Simulation summary

formula	space group	method	remark	energy of formation [eV per atom]
Mo1 S2 Se2 W1	#187	PBE	doubtful: it includes the strain energy of another functional's geometry	-0.8
Lu1 O4 Ta1	#115	PBEsol	doubtful: it includes the strain energy of another functional's geometry	-3.2
Au4 S4 Ti1	#121	PBEsol	-	-0.3
B1 In1 N1 P1	#187	PBE+D3	-	0.4
F10 K1 V3	#186	PBE+U	-	-3.0
WSnSe4	P3m1	rVV10	-	-0.2
Al1 Co1 Ir1 Ta1	#99	PET-OMat-S (machine-learned potential)	-	-0.6
B4 Fe3 Ni1	#6	optB88-vdW	doubtful: it includes the strain energy of another functional's geometry	-0.3
MnFeCoNi5	Pmm2	WC	doubtful: it includes the strain energy of another functional's geometry	-0.1
C2 Ta1 W1	#44	PBEsol	-	-0.2
Ga5 In1 S6	#8	PET-MAD-S 1.6+D3(BJ) (machine-learned potential)	-	-0.8
S1 Sn6	#163	r2SCAN+rVV10	-	0.0
Au1 Ge2 Pt1	#58	PBEsol	-	-0.2
Ni5Li4Ga	P4/m	PET-OMat-S (machine-learned potential)	-	0.0
Co3 Ru3 Ta1 Ti1	#99	r2SCAN	-	-0.1
C1 N2 Si1 Ti2	#156	optB88-vdW	-	-1.2